Calculated properties

## Au2Tm in I4/mmm
r2SCAN meta-GGA results
lattice parameter a: 3.671 Å
c-axis length: 8.912 Å
measured: a = 3.648, c = 8.9 Å (MoSi2 type)